Simulation summary

We ran r2SCAN on Al1 Ca2 O6 Ta1 in P21/c and found that its net magnetization is 0.00 Bohr magnetons per atom.

We ran r2SCAN on Cu7 Rh1 in Fm-3m and found that its theoretical energy gap is 0.00 eV.

When As1 Ge1 Ti1 in P4/nmm is calculated with r2SCAN, the atomic volume is 16.6 Å^3/atom.

We ran r2SCAN on Al2 Cs2 O7 Sb2 in P-3m1 and found that its ρ is 4.41 g/cm^3, its energy above the convex hull of competing phases is -47 meV/atom and its cohesive energy of the solid is 4.90 eV atom⁻¹.

When cubic BN, doped with 10^19.2 cm⁻³ Be, grown at 825 °C with anion share 1 and 10^−3.5 bar of hydrogen, annealed at 575 °C is calculated with VASP (PBEsol) (remark: hydrogen from H2 or its compound with the anion, whichever gives it the lower chemical potential; in holes, at the solubility limit), the log10 of the doping limit in cm⁻³ is 17.12.

We ran r²SCAN+rVV10 on the (1 1 1) half-Heusler LiGaSi surface (remark: may be polar) and found that its surface energy γ is 1.01 J/m^2.

We ran r2SCAN on Rb2Cu9S6 in C2 and found that its atomic volume is 17.5 Å^3/atom.

We ran PBE on the (111) surface of Y3Sn in Pm-3m and found that its surface energy γ is 0.91 J/m^2.

We ran r²SCAN+rVV10 on BPS4 in I-4 and found that its formation energy from the elements is -0.36 eV atom⁻¹.

We ran our DFT code (PBEsol) on Si: silicon with 1 B and 2 Sb added, and 2 Si removed, structure bfeb44 and found that its energy relative to the initial configuration is 0.66 eV.

We ran r2SCAN on Tb2Rh3Ge5 in Ibam and found that its formation energy from the elements is -0.85 eV atom⁻¹.

We ran PBE on the (1 0 1) La1 Ni2 P2 surface in I4/mmm (ISPIN = 1) and found that its surface energy γ is 1.00 J/m^2.